Simulation summary

formula; space group; case; theory; remark; result
Mg2LiSc3In2; P-4m2; -; MACE-MPA-0 (machine-learned potential); -; "shear modulus (Hill average) 31.76 GPa; Young's modulus (Hill average) 78.74 GPa; elastic constant C11 105.8 GPa; elastic constant C12 -0.09 GPa; elastic constant C13 42.76 GPa; elastic constant C33 72.35 GPa"
SnZnO2; P4/nmm; -; rev-vdW-DF2; -; volume 15.1 Å³ per atom
Ba2CaOsO6; Fm-3m; +1% biaxial strain in the (111) plane; WC; not the ground state; theoretical band gap 0.00 eV
CaGa2; P6/mmm; started as P6/mmm; GGA-PBEsol; -; "density of states at the Fermi level 0.427 states/eV per atom; mean Fermi velocity 7.212 10⁵ m/s; energy relative to the R-3m structure -160.2 meV/atom"